crystal & case & functional & remark & result \\
\hline
nitrided SiO2 on the polar faces of 4H-SiC & Si atom (bonded to 3 C at 1.97 to 2.01 Å; 3.0 Å from the defect's centre; 0.5 Å into the 4H-SiC from the interface at the Si face (0001) of 4H-SiC) at an O vacancy with added H (charge -1; 1.6 Å into the amorphous SiO2 from the interface at the Si face (0001) of 4H-SiC) in a stack & PBEsol ΔSCF on HSE06 geometries & atoms' shifts narrowly missed their lab check; one small model of the interface; a lower structure may be missing; the frozen core made Si's shifts 12% too large in test molecules & XPS binding-energy shift of Si 2p from the same atom's defect-free value -2.35 eV; initial-state contribution to the Si 2p core-level shift relative to the same atom without the defect -1.92 eV; final-state contribution to the Si 2p core-level shift relative to the same atom without the defect -0.43 eV \\
SiO2 on Si(001) under 1.5% biaxial tension & Si atom (bonded to 3 Si at 2.41 to 2.52 Å; 1.8 Å from the defect's centre; 8.4 Å into the Si from the interface) at a Si vacancy (charge -1; spin moment 1 μB; 7.6 Å into the Si from the interface) in a stack & r2SCAN ΔSCF on HSE06 geometries & atoms' shifts narrowly missed their lab check; one small model of the interface; the mean of any spin-split line; the frozen core made Si's shifts 12% too large in test molecules & XPS binding-energy shift of Si 2p from the same atom's defect-free value 0.07 eV \\